Simulation summary

At the r2SCAN+rVV10 shifted to the HSE06 gap level, TlTaS4 (C2/c, monoclinic) shows a n_b(589 nm) of 2.74, a principal refractive index at 589 nm (4° from a) of 3.20 and a principal refractive index at 589 nm (axis nearly normal to the ab plane) of 3.91.

According to r2SCAN shifted to the HSE06 gap, La2MgIrO6 (P21/c) has a principal refractive index at 589 nm (axis nearly normal to the ab plane) of 0.69, a n_b(589 nm) of 0.92 and a principal refractive index at 589 nm (8° from a) of 1.35.